Calculated properties

Crystal; Symmetry; Theory; Nanoparticle formation energy ΔE_f at a size of 5 nm, using slab models relaxed only with a machine-learned interatomic potential [eV atom⁻¹]
Cu7S; P4/nmm; r²SCAN+rVV10, with faces that a learned potential relaxed and DFT didn't; 0.044